Computed values

Formula & Symmetry & Case & Functional & Remark & Result \\
\hline
Pt$_3$RhRu$_4$(110) surface & P4mm & 3.8 Å thin film & DFT-HSE06 & - & calculated E$_g$ 0.00 eV \\
Ti2NbCo & P4/mmm & - & DFT-r2SCAN & - & volume per atom 15.2 A^3/atom \\
ZnCd$_4$Mg$_3$O$_8$ & Pmm2 & neutral V$_\text{O}$ (next to 1 Cd and 5 Mg), 32-atom supercell & HISS & - & calculated largest gap near E$_F$ 1.168 eV; calculated energy of the lowest unoccupied state relative to the highest occupied state 1.168 eV \\
CaCrF6 & R-3 & neutral F vacancy, 32-atom cell & DFT-r2SCAN & - & net spin magnetic moment per cell 9 Bohr magnetons; largest local magnetic moment (spin contribution) 2.228 Bohr magnetons \\
ScAs$_3$S$_6$ & P2$_1$/m & O$_\text{S}$ (site 2 of 6), site fraction 1/24 & DFT (LDA) & doubtful: it includes the strain energy of another functional's geometry & substitution energy E$_{sub}$ -0.79 eV \\
AgYS$_2$ & P$\bar{4}$2$_1$m & - & HISS & - & electron band mass 0.54 mₑ \\
HgSn3SbP & P21/m & (010) surface, 6.0 Å film & GAM & - & WF 4.10 eV \\
TiGeSi2O8 & Pm & - & DFT-HSE06 & - & calculated largest gap near E$_F$ 2.997 eV; calculated energy of the lowest unoccupied state relative to the highest occupied state 2.997 eV \\